Computed values

PBEsol run on Sn4CdSe2Te3 in R3m, no. 160 finished: formation energy = -0.34 eV/atom
SCAN+rVV10 run on wurtzite zinc monoxide in P6_3mc, no. 186, +2.4% biaxial strain in the (10-10) plane finished: directionally averaged hole effective mass (harmonic mean) = 0.544 m0, strain energy per atom = 7.355 meV per atom, average in-plane normal stress (+ tensile, − compressive) = 4.386 GPa [experimental value: unstrained ZnO (wurtzite, P63mc): hole mass = 0.59 m_e (single value)]
PET-OMat-S (machine-learned potential) run on Ni2Ag4Cu3Sn3 in P3m1, no. 156 (remark: without LO-TO splitting) finished: top zone-centre optical mode = 173 cm⁻¹
PBEsol+DMFT run on Mn2CoGe in F-43m, no. 216 finished: maximum dynamically screened moment of a d shell in the paramagnetic state = 3.329 μ_B, largest unscreened (instantaneous) d-shell local moment = 3.532 μ_B
PET-OMat-S (machine-learned potential) run on Fe5Co2Ni in I4/mmm finished: Voigt–Reuss–Hill shear modulus = 71.38 GPa, E_VRH = 187.8 GPa, elastic stiffness c11 = 212.0 GPa, elastic stiffness c12 = 146.8 GPa, elastic stiffness c13 = 147.5 GPa, elastic stiffness c33 = 217.4 GPa
PET-OMat-S+D3(BJ) (machine-learned potential) run on LiHg2GaSe4 in I-4, no. 82 finished: formation energy = -0.53 eV/atom
HSE06 run on TiMo3S2Te6 in P3m1, no. 156, at 1.5 GPa finished: calculated electronic band gap = 0.00 eV
r2SCAN run on WCu7 in Fm-3m, no. 225 finished: bulk elastic modulus = 177 GPa
r2SCAN run on KTiSe2 in C2/c, no. 15, on the lattice of RbTiSe2 finished: mean nearest-neighbour distance = 2.753 angstrom, mean bond length between the K site and its 8 nearest neighbours = 3.717 angstrom
vdW-DF2 run on wolframite indium orthotantalate, -1% uniaxial strain along [100] finished: CBM effective mass = 1.04 m0
PBEsol run on In4NP2As in Pmm2, no. 25, Pmm2 order with 29% unlike pairs finished: average volume per atom = 23.1 A^3/atom
PBEsol run on Nb3In in Pm-3n, -2% biaxial strain in the (001) plane finished: electronic density of states near the Fermi level (within about 0.2 eV) = 1.424 states/eV per atom, strain energy per atom = 12.00 meV per atom, average in-plane normal stress (+ tensile, − compressive) = -5.607 GPa